Calculated properties

Q: What does r²SCAN give for V<sub>3</sub>Sn in Pm-3n (600 K)?
A: The lattice thermal conductivity is 12 W/(m·K), the lattice thermal conductivity κ<sub>pure</sub> of isotopically pure material is 12 W/(m·K), the lattice contribution to the thermal conductivity with 100 nm grains is 8.1 W/(m·K), the lattice component of thermal diffusivity is 4.6 mm²/s, the volumetric specific heat at constant volume is 2.56 MJ/(m³ K) and the heat-capacity-weighted anharmonic phonon linewidth as a percentage of frequency is 0.64.

Task: estimate the r²SCAN result for La2WO6 in P212121 (at 300 K).
Answer: lattice contribution to the thermal conductivity parallel to a 2.3 W/(m·K), lattice thermal conductivity along the b axis 2.3 W/(m·K) and phonon thermal conductivity parallel to c 2.4 W/(m·K)

Task: estimate the r²SCAN result for CuGaAlO<sub>4</sub> in P4<sub>1</sub>22 (600 K).
Answer: lattice thermal conductivity 7.1 W/(m·K), lattice thermal conductivity κ<sub>pure</sub> of isotopically pure material 7.1 W/(m·K), lattice contribution to the thermal conductivity with 100 nm grains 4.6 W/(m·K), lattice component of thermal diffusivity 1.8 mm²/s, volumetric specific heat at constant volume 3.88 MJ/(m³ K) and heat-capacity-weighted anharmonic phonon linewidth as a percentage of frequency 3.5

Task: estimate the r²SCAN+rVV10 result for AsO2 in P-1 (at 300 K).
Answer: lattice contribution to the thermal conductivity parallel to a 7.1 W/(m·K), lattice thermal conductivity along the b axis 3.1 W/(m·K) and phonon thermal conductivity parallel to c 9.0 W/(m·K)